compound & system & functional & remark & result \\
\hline
amorphous In-Ga-Zn oxide (In:Ga:Zn = 4:2:3) & Ga atom (bonded to 4 O at 1.83 to 1.92 Å), defect-free, quenched sample 6 & r2SCAN & such values missed their lab check; a learned potential made the glass & ⁷¹Ga C_Q 20.2 MHz; asymmetry parameter η of the electric field gradient tensor 0.60 \\
O vacancy with added NH near the interface of amorphous HfO$_2$ on amorphous InGa$_3$Zn$_2$O$_8$ & a-InGa$_3$Zn$_2$O$_8$ side of interface 1, d = 0.7 Å & HSE06 & one site in one model; the passivant doesn't stay bonded at the defect & net magnetic moment (spin only) in charge state +4 2 Bohr magnetons; largest atomic Hirshfeld spin population, on N, charge state +4 1.04 Bohr magnetons \\
non-crystalline SiO$_2$ & reaction Si-O + NH3 → Si-NH2 + H-O of one molecule with one Si-O bond, at a typical Si–O–Si linkage of 158°, breaking bond 1.61 Å, target Si bonded to 4 O, leaving O to 2 Si & transition-state theory on r²SCAN+rVV10 & not checked against measurements; a learned potential made the glass; other bonds change too; includes the molecule's move from another atom, where it may react more easily; no tunnelling or back reaction & log10 of the frequency factor in s⁻¹ at 25 °C, zero-point term included 14.9; log10 of the rate constant in s⁻¹ from the pre-reaction complex at 400 °C -3.8; log10 of the frequency factor in s⁻¹ at 400 °C, zero-point term included 13.7; log10 of the rate constant in s⁻¹ from the pre-reaction complex at 900 °C 3.4; log10 of the frequency factor in s⁻¹ at 900 °C, zero-point term included 13.4 \\
amorphous InGaZnO$_4$ cooled from the melt at 270 K/ps & O atom (bonded to 1 In and 2 Ga; 3.87 Å from the defect) at an O vacancy holding one H (charge +1; as H on metal; the missing O was bonded to 1 In and 2 Ga; nearest metals Ga at 1.8 Å, Ga at 2.0 Å, In at 2.5 Å, In at 3.2 Å and Zn at 3.2 Å) & HSE06 on r²SCAN geometries & such values missed their lab check; a learned potential made the glass; includes a lasting rearrangement of the glass & oxygen-17 quadrupolar coupling C_Q 6.63 MHz \\
acetone adsorbed on amorphous Al2O3 with 7.2 OH per nm² & associative (non-dissociative) adsorption at 0.90 nm⁻² & HSE06-D3//r²SCAN+rVV10 & not checked against measurements; one small patch, and a learned potential made the glass; the surface is metastable, as it has a lower form & adsorption energy (negative if bound) -1.09 eV \\
cyclo[CCH(O)CHCHCHCH]_ads → cyclo[CCCH(O)CHCHCH]_ads + H_ads at the ruthenium (10-11) surface & - & rev-vdW-DF2 & this method missed its lab check & energy barrier for the surface reaction from the adsorbed initial state 0.49 eV \\
amorphous In-Ga-Zn-O (In:Ga:Zn = 5:1:6) & O atom (neighbours In at 2.12 Å (which has 4 O), In at 2.19 Å (5 O), In at 2.26 Å (4 O), In at 2.46 Å (5 O); 2.33 Å from the defect) at an O vacancy (charge 0; the missing O was bonded to 4 In; nearest metals In at 1.5 Å, In at 2.1 Å, In at 2.2 Å, In at 2.6 Å and Zn at 3.7 Å) & r²SCAN ΔSCF & not checked against measurements; a learned potential made the glass & O 1s XPS binding energy shift vs. the mean over O atoms in the defect-free film 0.32 eV \\
gas-phase DI channel e⁻ + BH$_2$Br → 2e⁻ + BH$_2$⁺ + Br & - & PBE0-D3(BJ)//ωB97X-D3(BJ) & not checked against measurements & thermochemical threshold E$_{th}$(0 K) 12.97 eV \\
the reaction Al(CH3CH(CH2)CH3)2(Cp)* → Al(CH3CH(CH2)CH3)2* + (Cp)* on Al/Co-terminated CoAl(110) & - & harmonic transition-state theory on optB88-vdW//rev-vdW-DF2 & the same calculation in rev-vdW-DF2 missed its lab check on barriers; the barrier may be too low, as DFT didn't follow the whole path & log₁₀ of the forward rate constant k$_f$ (s⁻¹) at 200 °C 7.8; log₁₀ of the forward rate constant k$_f$ (s⁻¹) at 300 °C 8.9; log₁₀ of the forward rate constant k$_f$ (s⁻¹) at 400 °C 9.6; base-10 logarithm of the per-site reverse rate constant in s⁻¹ at 300 °C and unit coverages 6.6; log10 of the reaction probability per incident gas molecule at 300 °C 0.0 \\
rhombohedral InGaZnO$_4$ (R3m) with Nb substituting for 11.1% of the In (1.4×10²¹ dopants per cm³) & gallium and zinc occupying different crystal layers, neutral dopant superlattice, r2SCAN cell parameters of the undoped host, site symmetry m (C$_s$), SOC excluded & HSE06 on r²SCAN geometries & not checked against measurements; another form is close in energy, and other methods may prefer it & mean energy of the second-lowest minority-spin Nb d level in the conduction band (above the valence band edge) 5.85 eV; bottom of the second-lowest minority-spin Nb d level in the conduction band (above the valence band edge) 5.37 eV; top of the second-lowest minority-spin Nb d level in the conduction band (above the valence band edge) 6.12 eV; filling of the second-lowest minority-spin Nb d level in the conduction band 0.0 %; share on Nb of the second-lowest minority-spin Nb d level in the conduction band 52 % \\
gaseous CoCl2(NCMe)⁺ & quintet, cation of: (acetonitrile)dichlorocobalt & ωB97X-D3(BJ) & - & zero-point energy 1.361 eV \\
the aqueous equilibrium [Zn(H2O)6]²⁺ + CH5N ⇌ [Zn(CH5N)(H2O)5]²⁺ + H2O & ligand, in any protonation state: methylamine & ωB97M-V/C-PCM//B3LYP-D4 with no outer waters & the same calculation in ωB97M-V/SMD missed its lab check & log K for binding at 25 °C 4.3 \\
wurtzite aluminium nitride & Pt dopant on an Al site, charge state -3, Pt relaxed off-center & r²SCAN + T-matrix & not checked against measurements; the defect's scattering is probably a little low; a weak resonance can come from the cell's size & phonon-scattering resonance frequency f$_{res}$ 1.9 THz \\
amorphous In-Ga-Zn-O (In:Ga:Zn = 1:3:2) & O atom (bonded to 2 Ga and 2 Zn; 3.80 Å from the defect) at interstitial H (charge -1; as H on metal; nearest metals In at 1.8 Å, Zn at 2.2 Å, Zn at 2.9 Å, Zn at 2.9 Å and Ga at 3.1 Å) & LAK on r²SCAN geometries & such values missed their lab check; a learned potential made the glass; usually not the lowest form at this charge; includes a lasting rearrangement of the glass & oxygen-17 quadrupolar coupling C_Q 3.85 MHz \\
CO adsorbed on Si(100)-(2×1), with one NH2 and one H on each dimer, and every NH2 on the same side of the row & coverage 0.85 per nm², intact & rev-vdW-DF2//r²SCAN+rVV10 & not checked against measurements; at best metastable, as a reacted form is lower in r2SCAN+rVV10 & adsorption energy (negative if bound) -0.15 eV \\
amorphous In-Ga-Zn-O (In:Ga:Zn = 1:1:4) & Zn atom (bonded to 4 O; 3.59 Å from the defect) at an O vacancy (charge +2; the missing O was bonded to 1 Ga and 3 Zn; nearest metals Zn at 1.8 Å, Zn at 2.3 Å, Zn at 2.3 Å, Ga at 2.3 Å and Ga at 3.2 Å) & LAK on r²SCAN geometries & such values missed their lab check; a learned potential made the glass; includes a lasting rearrangement of the glass & ⁶⁷Zn quadrupole coupling constant (C_Q) 16.6 MHz \\
the reaction CH2CN* → CHCN* + H* on Cu(111) & - & harmonic transition-state theory on r²SCAN+rVV10//rev-vdW-DF2 & the same calculation in rev-vdW-DF2 missed its lab check on barriers & log₁₀ of the forward rate constant k$_f$ (s⁻¹) at 200 °C 0.5; log₁₀ of the forward rate constant k$_f$ (s⁻¹) at 300 °C 2.7; log₁₀ of the forward rate constant k$_f$ (s⁻¹) at 400 °C 4.2; base-10 logarithm of the per-site reverse rate constant in s⁻¹ at 300 °C and unit coverages 5.0 \\
As-for-Si substitution at the (211) twin boundary in C11b MoSi$_2$ & Si-site substitution at the loosest site, GB area per solute 0.85 nm² & r2SCAN & not checked against measurements & segregation energy from substitutional solution in the MoSi$_2$ bulk (negative when the solute is bound) -0.49 eV \\
I atom transfer from adsorbed SiBr$_2$I$_2$ to the Si-terminated C54-TiSi$_2$(111) surface, leaving SiBr$_2$I* & - & RPBE//rev-vdW-DF2 & not checked against measurements & ΔE$_r$ (each adsorbed species calculated separately) -1.00 eV \\
monoclinic hafnium dioxide & Ta at an interstitial site, charge +2, spin 1/2, about C1 symmetry, nucleus: O with 1 Ta at 2.12 Å and 4 Hf at 2.13 to 2.44 Å, 2.12 Å from the atom with the most spin & HSE06 & - & smallest-magnitude principal value of the ¹⁷O hyperfine tensor -3.44 MHz; ¹⁷O A-tensor eigenvalue of intermediate magnitude -4.07 MHz; oxygen-17 hyperfine interaction tensor eigenvalue farthest from zero -11.9 MHz; core contribution to the ¹⁷O Fermi contact term 1.63 MHz \\
amorphous In-Ga-Zn oxide (In:Ga:Zn = 2:3:1) & O atom (bonded to 1 In and 2 Ga; 3.56 Å from the defect) at an O vacancy holding one H (charge -1; as H on metal; the missing O was bonded to 1 In and 2 Ga; nearest metals Ga at 2.0 Å, In at 2.1 Å, Ga at 2.2 Å, Ga at 2.6 Å and Ga at 3.4 Å) & r2SCAN & not checked against measurements; a learned potential made the glass; it may ionize in a larger cell; metals trap two of the electrons, and in HSE06 such forms are almost never as stable as charge +1; without the cell's charged background, about 0.2 eV higher per unit of positive charge; with the core hole its sign may differ & O 1s binding energy shift without final-state effects, relative to the O average in the defect-free film -0.13 eV; ΔE$_B$(O 1s, initial state) with respect to the same site in the defect-free cell 0.04 eV \\
Hf-substituted rutile TiO$_2$ (1 Hf_Ti per 8-f.u. cell) & (101)-oriented film fully strained on RuO$_2$, P-1 symmetry, axes of the ideal rutile cell & PBEsol & not checked against measurements; for one orientation of the dopants & a 4.631 angstrom; b-axis lattice constant 4.466 angstrom; cell parameter along the c axis 2.994 angstrom; volume per f.u. 30.94 Å^3; largest departure of a unit-cell angle from 90° 1.9 degrees \\
Σ37 (743)[-111] symmetric tilt grain boundary in fcc Rh & - & LAK + Landauer transport & the same calculation in r2SCAN missed its lab check & resistance–area product (RA) 0.394 fΩ m²; ⟨R⟩, average electron reflection probability 47.9 %; Landauer conductance per unit area 1.215 ×10¹⁵ S/m² \\
gas-phase reaction Al(CH2CHCH2)I2 → AlI + CH2CHCH2I & - & transition-state theory on ωB97M(2)//PBE0-D3(BJ) with Lindemann falloff & the same calculation in ωB97M-V missed its lab check on main-group rates; the saddle lies below the separated products; a bond opens before this saddle, over an unknown barrier & decadic logarithm of the maximum rate coefficient in s⁻¹ at 300 °C in 100 Pa of N$_2$ -9.7 \\
gaseous TeHBr⁺ & doublet, cation of: bromohydridotellurium & ωB97X-D3(BJ) & - & harmonic vibrational frequency of mode 1 of 3 (ascending order) 324 cm⁻¹; harmonic vibrational frequency of mode 2 of 3 (ascending order) 687 cm⁻¹; harmonic vibrational frequency of mode 3 of 3 (ascending order) 2178 cm⁻¹ \\
interstitial H in amorphous Ga-Zn oxide (Ga:Zn = 1:2) & mean over O sites bonded to 1 Ga + 3 Zn & r2SCAN & a learned potential made the glass; not checked against measurements & relative energy with respect to the average oxygen site, charge +1 0.08 eV \\
Cr-for-W substitution in a freestanding 2H-phase WS$_2$ monolayer & - & dielectric-dependent range-separated hybrid r²SCAN & a charge is only barely stable & lowest-energy charge state for a mid-gap Fermi level 0.00 e; stable charge state, max. 1 e; minimum stable defect charge q$_{min}$ -1 e \\
an extra C atom in amorphous Ta36Si14N50 & in one cell, at the most stable site, with nearby atoms Si 1.78, Si 1.81, Ta 2.12, Ta 2.12 Å away & r2SCAN & a learned potential made the glass & lowest of the three normal-mode frequencies of carbon in a rigid host 637 cm⁻¹; ν$_2$ of C (fixed host, ν$_1$ ≤ ν$_2$ ≤ ν$_3$) 778 cm⁻¹; highest of the three local vibrational mode (LVM) frequencies of C in the frozen host 811 cm⁻¹ \\
clean Si(001)-2×1, strained by −3.0% in its plane & reaction Sn (adatom) + Si (top layer) → Sn (top layer) + Si (adatom) (incorporation of an adatom), 2.22 nm² cell & r²SCAN+rVV10 & not checked against measurements & ΔE of incorporation (negative = energetically favorable) 0.25 eV \\
the gas-phase reaction SiH3OCH(CH2N(CH3)2)(CH3) → CH3N(CH3)CH2C(CH3)O + SiH4 & - & ωB97M(2)//PBE0-D3(BJ) & the same calculation in ωB97M-V missed its lab check on main-group barriers & transition-state enthalpy relative to reactants at 298 K, one step 255.1 kJ/mol \\
C11b MoSi2(110) / about 5 Å of melt-quenched TiN / C11b MoSi2(110) junction & min. energy over 3 small samples, stack read from bottom to top, orientation relationship: close-packed rows parallel & PBEsol + Landauer transport & the same calculation in r2SCAN missed its lab check on sharp joins of pure metals; a learned potential made the glass; the film has reacted with the leads; sensitive to the cell, as the crystal has few channels & resistance–area product (RA) 17.6 fΩ m²; ⟨R⟩, average electron reflection probability 68.3 %; Landauer conductance per unit area 0.03878 ×10¹⁵ S/m² \\
polar orthorhombic HfO$_2$ whose cation sites are 3.12% Y and 3.12% Sc, with 1.56% of the O sites vacant to compensate & σ = 0, Hf$_{30}$YScO$_{63}$ SQS (one configuration), monodomain, direction 1 = longest axis, direction 3 = +P defined from the fluorite structure & HSE06 & not checked against measurements & C44 92 GPa; C55 83 GPa; C66 123 GPa \\